formula; symmetry; functional; remark; alloy formation enthalpy from the P63/mmc parent compounds CsZnP and CsZnAs [meV per atom]
monoclinic Zn2Cs2AsP; C2/m, #12; optB88-vdW; doubtful: it includes the strain energy of another functional's geometry; 2.077